Computed values

Compound & Case & Theory & Remark & ¹⁷O quadrupole coupling constant (C_Q) [MHz] & Asymmetry ηQ of the quadrupole coupling tensor \\
\hline
a-InGaZnO₄ obtained at a quenching rate of 270 K ps⁻¹ & O atom (bonded to 1 In and 2 Ga; 3.91 Å from the defect) at an O vacancy holding one H (charge +1; as H on metal; the missing O was bonded to 2 In and 1 Ga; nearest metals Ga at 1.9 Å, In at 2.1 Å, In at 2.5 Å, Ga at 3.5 Å and In at 3.5 Å) & r2SCAN & such values missed their lab check; a learned potential made the glass & 4.29 & 0.50 \\